At the rigid-ion Morse (force field) level, GeSi3O8 (P312) (P312 order with 38% unlike pairs) shows a ΔE relative to the P3 configuration of -0.892 meV per atom.